Computed values

crystal	symmetry	theory	V/N [Å3/atom]
AgCo2GaF8	C2/m	r2SCAN+U	12.6